At the transition-state theory on r²SCAN+rVV10 level, the reaction [C5H4N]* + Ru(chd)(CO)3 → [C5H4N]Ru(chd)(CO)2* + CO (Ru(chd)(CO)3 = tricarbonyl(1,3-cyclohexadiene)ruthenium) at a full inhibitor layer of pyridine (bound by pyridine → C5H4N* + ½ H2; 4.7 per nm²), less one molecule per cell, on bare Cu(111) (1.48 nm² cell, gas at 10 Pa) (remark: not checked against measurements; from a constrained structure, not a true saddle; the final products' energy is unknown; with estimated vibrations) shows a base-10 logarithm of the per-site net rate in s⁻¹ at 150 °C, assuming no competing reactions of -32.6, a base-10 logarithm of the per-site net rate in s⁻¹ at 250 °C, assuming no competing reactions of -26.4 and a base-10 logarithm of the per-site net rate in s⁻¹ at 350 °C, assuming no competing reactions of -22.1.
According to transition-state theory on rev-vdW-DF2//r²SCAN+rVV10, the reaction [C8H17O3P]H* + MoO2Cl2 → [C8H17O3P]MoO2Cl* + HCl at a full inhibitor layer of octylphosphonic acid (bound by OctPO3H2 + OH* → PC8H18O3* + H2O; 4.1 per nm²) on amorphous SiO2 with 4.1 OH per nm² (1.45 nm² cell, gas at 10 Pa) (remark: not checked against measurements; a chelated product may be lower; an unconfirmed saddle; one patch of a glass that a learned potential made; the slab has a lower form; with estimated vibrations) has a log10 of the rate constant of the reverse reaction in s⁻¹ at 400 °C of 11.6.
According to RPBE//r²SCAN+rVV10, the reaction C7H18NSi* + H2O → SiMe3(NEt2) + OH* at a full inhibitor layer of (diethylamino)trimethylsilane (bound by SiMe3(NEt2) → SiC7H18N* + ½ H2; 1.9 per nm²) on bare Ru(0001) surface (1.57 nm² cell) (remark: r2SCAN+rVV10 missed its lab check on layers' densities and losses) has an E_TS − E(separated reactants) of 1.87 eV and an adsorbed-product state energy with respect to the isolated reactants of 0.07 eV.
At the transition-state theory on optB88-vdW//r²SCAN+rVV10 level, the reaction O-H* + HfCp(NMe2)3 → O-Hf(C5H5)(NMe2)2* + HNMe2 (HfCp(NMe2)3 = (cyclopentadienyl)tris(dimethylamido)hafnium) at a full inhibitor layer of 1-octanethiol (bound by OctSH + OH* → C8H17S* + H2O; 4.2 per nm²), less one molecule per cell, on amorphous HfO2 with 6.7 OH per nm² (1.19 nm² cell, gas at 10 Pa) (remark: not checked against measurements; a surface atom is drawn up, over an unknown barrier; from a constrained structure, not a true saddle; one patch of a glass that a learned potential made; the top may be a constrained point on the way into the layer; with estimated vibrations) shows a base-10 logarithm of the unimolecular rate constant from the adsorbed state in s⁻¹ at 250 °C of -12.4.
According to transition-state theory on optB88-vdW//r²SCAN+rVV10, the reaction Mo(CO)6 → Mo(CO)5* + CO* at a full inhibitor layer of acetic acid (bound by AcOH → C2H3O2* + ½ H2; 5.6 per nm²), less one molecule per cell, on clean TiN(100) (1.78 nm² cell, gas at 10 Pa) (remark: not checked against measurements; a higher saddle may lie on the way; the product can fall back, so it assumes a further step that takes 1 s; with estimated vibrations) has a base-10 logarithm of the per-site net rate in s⁻¹ at 150 °C, assuming no competing reactions of -9.5, a base-10 logarithm of the per-site net rate in s⁻¹ at 250 °C, assuming no competing reactions of -10.7 and a base-10 logarithm of the per-site net rate in s⁻¹ at 350 °C, assuming no competing reactions of -11.5.
According to rev-vdW-DF2//r²SCAN+rVV10, the reaction Ru(EtCp)2 → C14H17Ru* + H* (by C-H scission; Ru(EtCp)2 = bis(ethylcyclopentadienyl)ruthenium) at a full inhibitor layer of butanethiol (bound by BuSH → C4H9S* + ½ H2; 6.5 per nm²) on bare NiAl(110) (0.92 nm² cell) (remark: not checked against measurements; a surface atom is drawn up, over an unknown barrier; an inhibitor lifts off the surface, over an unknown barrier; crowded by its periodic images; from a constrained structure, not a true saddle; includes a rearrangement of the surface; its electronic state is in doubt) has an activation barrier relative to the adsorbed state of 3.39 eV.
According to transition-state theory on rev-vdW-DF2//r²SCAN+rVV10, the reaction Ta(NtBu)(NMe2)3 → Ta(NtBu)(NMe2)2* + NMe2* (Ta(NtBu)(NMe2)3 = (tert-butylimido)tris(dimethylamido)tantalum) at a full inhibitor layer of aniline (bound by aniline → C6H6N* + ½ H2; 2.6 per nm²) on bare Mo(110) surface (1.54 nm² cell, gas at 10 Pa) (remark: not checked against measurements; from a constrained structure, not a true saddle; with estimated vibrations) has a base-10 logarithm of the unimolecular rate constant from the adsorbed state in s⁻¹ at 250 °C of -24.7.
At the r²SCAN+rVV10 level, the reaction SiH(NMe2)3 → SiH(NMe2)2* + NMe2* (SiH(NMe2)3 = tris(dimethylamino)silane) at a full inhibitor layer of butanethiol (bound by BuSH → C4H9S* + ½ H2; 6.1 per nm²) on bare W(110) surface (1.48 nm² cell) (remark: not checked against measurements; from a constrained structure, not a true saddle) shows an E_TS − E(separated reactants) of 9.02 eV, an activation barrier relative to the adsorbed state of 9.47 eV and a ΔE_TS = E_TS(with inhibitor) − E_TS(without inhibitor), best site on each surface of 11.11 eV.
At the transition-state theory on ωB97M-V//r²SCAN+rVV10 level, MoO2Cl2 adsorbed on a full inhibitor layer of butylsilane (bound by SiH3(nBu) + H* → SiC4H11* + H2; 2.7 per nm²) on OH-terminated amorphous Al2O3 (7.2 OH nm⁻²) (1.11 nm² cell) (remark: not checked against measurements; one patch of a glass that a learned potential made; the slab has a lower form; with estimated vibrations) shows an Arrhenius activation energy E_a,des for desorption of the intact molecule, T = 400 °C of 0.83 eV, a 250 °C rate constant for desorption as the intact molecule, as log10(k/s⁻¹) of 10.1, a 400 °C rate constant for desorption as the intact molecule, as log10(k/s⁻¹) of 12.0 and a 550 °C rate constant for desorption as the intact molecule, as log10(k/s⁻¹) of 13.1.
According to HSE06-D3(BJ)//r²SCAN+rVV10, the reaction Cl* + HfCp(NMe2)3 → NMe2* + Hf(C5H5)Cl(NMe2)2 (HfCp(NMe2)3 = (cyclopentadienyl)tris(dimethylamido)hafnium) on β-Si3N4(0001) terminated with 6.0 Cl/nm² and 6.0 NH/nm² (1.50 nm² cell) (remark: not checked against measurements) has an adsorbed-product state energy with respect to the isolated reactants of -1.35 eV, an overall energy change of reaction from isolated reactants to isolated products of -0.82 eV and a by-product desorption energy of 0.54 eV.
At the transition-state theory on rev-vdW-DF2//r²SCAN+rVV10 (no better than guessing on published processes) level, the initial uptake of bis(cyclopentadienyl)ruthenium with no inhibitor on bare Ru(0001) versus bare amorphous HfO2 (precursor at 10 Pa) (remark: this method missed its lab check on sticking probabilities; first steps on ideal surfaces, not a film's selectivity; one patch of a glass that a learned potential made; the limits are for a further step that takes 1 s or no time; this approach missed its lab check on selectivity; uptake on Ru(0001) may be too high; uptake on bare HfO2 is rough) shows a lower limit of the decadic logarithm of the Ru(0001)/clean HfO2 uptake rate ratio at 350 °C of 11.7 and a maximum estimated log10 of the Ru(0001) to bare HfO2 uptake-rate ratio at 350 °C of 14.5.
According to transition-state theory on r²SCAN+rVV10, MoO2Cl2 adsorbed on a full inhibitor layer of aniline (bound by aniline → C6H6N* + H*; 4.5 per nm²), less one molecule per cell, on bare C54-TiSi2(001) slab (1.57 nm² cell) (remark: not checked against measurements; a ligand has nearly transferred in the adsorbed state; the slab has a lower form; with estimated vibrations) has an Arrhenius activation energy E_a,des for desorption of the intact molecule, T = 400 °C of 2.49 eV, a 250 °C rate constant for desorption as the intact molecule, as log10(k/s⁻¹) of -4.7, a 400 °C rate constant for desorption as the intact molecule, as log10(k/s⁻¹) of 0.6 and a 550 °C rate constant for desorption as the intact molecule, as log10(k/s⁻¹) of 4.0.